DFT results

Within r²SCAN, EuPuF$_{6}$ in Fm$\bar{3}$m, No. 225 is found to have an E$_{form}$ of -4.00 eV per atom.

Within r²SCAN, KTl(CN)4 in I41/a is found to have an EFG V$_{zz}$ (K) of -0.25 ×10²¹ V/m², a K-site field-gradient asymmetry parameter of 0.00, a K NQCC (absolute value) of 0.368 MHz, a highest pure quadrupole resonance frequency of potassium of 0.184 MHz, an EFG V$_{zz}$ (Tl) of 0.38 ×10²¹ V/m² and a Tl-site field-gradient asymmetry parameter of 0.00.